r²SCAN+rVV10 predicts that the reaction Si-Si + HF → Si-F + H-Si of one molecule with one Si-Si bond in hydrogenated amorphous silicon, with 10% H (modelled as H12Si108) (at one 2.45 Å bond picked for a low transition state, with the attacked Si bonded to 4 Si, and the leaving Si to 4 Si at angles of 102°, 114° and 118° to the bond) (remark: a learned potential made the glass; other bonds change too; some cells of the glass have a lower form; the highest of 4 saddles; a higher saddle may lie on the way) has a zero-point correction to E_TS, with the free gas and the empty glass as reference of -0.11 eV.